DFT results

Pb4Zn2Se5Te [P-3m1, trigonal] was studied in r2SCAN meta-GGA, where its energy of formation equals -0.55 eV per atom.
HfAgGe [P-6m2, hexagonal] was studied in SevenNet-0 (machine-learned potential) (remark: doubtful: it relaxed to a cell whose proportions differ from the given one's by over 8%), where its energy of formation equals -0.29 eV per atom.
Within SG4, Ti5Ru [Cmmm] is found to have an energy of formation of -0.25 eV per atom.
YRuSi [P-6m2] was studied in DFT-LDA (remark: doubtful: it relaxed to a cell whose proportions differ from the given one's by over 8%), where its energy of formation equals -0.64 eV per atom.
CaIrAs [P-6m2, hexagonal] was studied in r2SCAN meta-GGA, where its energy of formation equals -0.81 eV per atom.
Within N12, Ca6S5 [C2/m] is found to have an energy of formation of -1.78 eV per atom.
Within PET-OMAD-S (machine-learned potential), GePb2Si2C4Sn [P1] is found to have an energy of formation of 0.70 eV per atom.
Within HSE06 hybrid DFT, Sr3Zn3BiAs2H3 [R3, rhombohedral] is found to have an energy of formation of -0.72 eV per atom.
Ba2CrNbS6 [Fm-3m] was studied in MS1 (remark: not the ground state), where its energy of formation equals -1.42 eV per atom.
Mo6AlGe [Pm-3] was studied in DFT-LDA (remark: doubtful: it includes the strain energy of another functional's geometry), where its energy of formation equals -0.23 eV per atom.
CdZn3SSe3 [P3m1, trigonal] was studied in r2SCAN meta-GGA, where its energy of formation equals -0.82 eV per atom.
La2AsTe [P4/mmm, tetragonal] was studied in PET-OMat-S (machine-learned potential), where its energy of formation equals -1.58 eV per atom.